DFT results

C substituting for O (6-fold site) in SrCu2O3 [Cmmm] (8.33% C) was studied in AM05, where its density of states within about 0.4 eV of the Fermi level equals 0.429 states/eV per atom.
Within optB88-vdW, Bi substituting for Nb in 1T-NbTe2 [P-3m1] (25% Bi) is found to have a density of states within about 0.4 eV of the Fermi level of 0.666 states/eV per atom.
ZrFeGa5 [P4/mmm] was studied in r2SCAN+rVV10, where its density of states within about 0.4 eV of the Fermi level equals 0.368 states/eV per atom.
Within DFT (r2SCAN), a neutral Mg_Pt center (next to 4 Mg and 8 Pt) in tetragonal Pt2Mg [No. 141] (supercell of 24 atoms) is found to have a density of states within about 0.4 eV of the Fermi level of 0.397 states/eV per atom.
tetragonal Ge3C2 [No. 119] was studied in DFT (r2SCAN), where its density of states within about 0.4 eV of the Fermi level equals 0.066 states/eV per atom.
tetragonal ZrSc2MgO [No. 123] was studied in BLYP, where its density of states within about 0.4 eV of the Fermi level equals 0.664 states/eV per atom.
Within DFT-PBEsol, a neutral Ag-on-La antisite in La2Ag3InAl4 [P-4m2] (30-atom cell) is found to have a density of states within about 0.4 eV of the Fermi level of 0.434 states/eV per atom.
Within vdW-DF2, rhombohedral AlZnBa2 [No. 160] is found to have a density of states within about 0.4 eV of the Fermi level of 1.166 states/eV per atom.
orthorhombic AlNi2TaTiSi3 [No. 25] was studied in DFT (LDA), where its density of states within about 0.4 eV of the Fermi level equals 0.574 states/eV per atom.
A Co_Ni center in hexagonal Ni3Pt [No. 194] (1 out of 18) was studied in DFT (r2SCAN), where its density of states within about 0.4 eV of the Fermi level equals 1.183 states/eV per atom, its spin polarisation near the Fermi level equals -73.42 %, its net spin moment of the cell equals 18.05 μB and its largest spin moment on one atom equals 2.159 μB.
Ir substituting for Pt in WPt2 [Immm] (1 in 18) was studied in DFT (r2SCAN), where its density of states within about 0.4 eV of the Fermi level equals 0.492 states/eV per atom.
Mn3FeNi12 [Cmmm] was studied in hybrid DFT (HSE06), where its density of states within about 0.4 eV of the Fermi level equals 0.222 states/eV per atom, its spin polarisation near the Fermi level equals -10.60 % and its largest spin moment on one atom equals 3.892 μB.